Calculated properties

MgB2C2 (Pnnm), electrons / HSE06 with spin–orbit coupling / thermoelectric power at 300 K and a carrier density of 1e+18 cm⁻³: -564 μV K⁻¹ / thermoelectric power at 300 K and a carrier density of 1e+19 cm⁻³: -368 μV K⁻¹ / thermoelectric power at 300 K and a carrier density of 1e+20 cm⁻³: -184 μV K⁻¹ / thermoelectric power at 300 K and a carrier density of 1e+21 cm⁻³: -70 μV K⁻¹